DFT results

With DFT-PBEsol, we obtain for Sn substituting for Al (15-fold site) in Fe3Al2Si3 (P-1) (1 in 8) a substitution energy of 1.69 eV.
Calculations on a neutral Ta-on-W antisite (site 1 of 2) in a sheet of tantalum tungsten molybdenum sulfide (Ta2W2MoS10) (calculated in a cell of 30 atoms) with optPBE-vdW yield a work function of 5.94 eV.
With DFT (r2SCAN), we obtain for a neutral Zn-on-Sn antisite in ordered Ba0.5Sr0.5ZnSi0.5Sn0.5 (P3m1) (24-atom cell, chemical potentials of the pure elements) a formation energy of 1.39 eV.
Calculations on a slab cut parallel to the (110) plane of YPdNiIn intermetallic (thickness ≈ 9 Å, Pb substituted for the outermost In) with TASK yield a density of states within about 0.2 eV of the Fermi level of 0.610 states/eV per atom.
Calculations on AlGaNAs (P2221) with DFT (r2SCAN) yield a lattice constant a of 5.027 Å, a lattice constant b of 5.046 Å and a lattice constant c of 5.061 Å.
Calculations on a (101) slab of gold zinc germanide (Au5Zn4Ge) (P4/mmm) (12.5 Å thick film) with hybrid DFT (HSE06) (remark: doubtful: it includes the strain energy of another functional's geometry) yield a surface energy of 0.95 J/m2.
With MS-PBEl, we obtain for rhodium platinum silicide (RhPtSi) (F-43m) a density of states within about 0.4 eV of the Fermi level of 0.308 states/eV per atom.
With DFT (LDA), we obtain for a (10-10) slab of lanthanum iron aluminum silicide (La3FeAl3Si2) (P-62m) (18.3 Å thick film) a density of states within about 0.2 eV of the Fermi level of 0.504 states/eV per atom.
With OFR2, we obtain for hafnium germanide (Hf5Ge3) (P63/mcm) a density of states within about 0.4 eV of the Fermi level of 0.494 states/eV per atom.
With HSE06+D3(BJ), we obtain for As substituting for Se (site 2 of 4) in TiMo3Se8 (P-6m2) (1 in 24) a density of states within about 0.4 eV of the Fermi level of 0.175 states/eV per atom.
With DFT (r2SCAN), we obtain for a (001) slab of tantalum niobium oxide (TaNb2O6) (P42/mnm) (13.1 Å thick film) a mean distance to the nearest neighbour of 1.995 Å, a distance between the film's outermost nuclei of 11.67 Å and a shortest distance between two atoms of 1.942 Å.
With r2SCAN+SOC, we obtain for a (110) slab of Mg4ZrAg5 intermetallic (P4/mmm) (8.9 Å thick film) a work function of 3.98 eV.
With evGW0@PBEsol, we obtain for Si replacing O (next to 1 In and 2 Ta) in wolframite-type indium orthotantalate (1 in every 16 substituted) (remark: doubtful) a calculated widest gap near the Fermi level of 2.194 eV.
With DFT (LDA), we obtain for a (010) slab of MgCoGa2 intermetallic (P21/c) (7.1 Å thick film) (remark: doubtful: it includes the strain energy of another functional's geometry) a surface energy of 1.74 J/m2.
With SG4, we obtain for ordered GaTa0.5Nb0.5O4 (P2) (remark: doubtful: it includes the strain energy of another functional's geometry) an energy of mixing from GaTaO4 and GaNbO4 in the P2/c structure of -0.134 meV/atom.
Calculations on H replacing O (site 2 of 5) in lithium molybdenum oxide (Li4MoO5) (P-1) (1 in every 20 substituted) with r2SCAN+D3(BJ)-ATM yield a net spin moment of the cell of 1 μB.